DFT results

At the HISS level, the oxygen vacancy complexed with 2 H in the vicinity of the interface of amorphous Al2O3 with bixbyite-type In2O3(001) (in the amorphous Al2O3, 1.2 Å away from interface 1) (remark: one site in one model; the passivant doesn't stay bonded at the defect; includes a wider rearrangement of the stack; its depth differs with its charge; the same calculation in HSE06 missed its lab check) shows an E(+4/+2) − E_V in bixbyite In2O3 of 3.48 eV.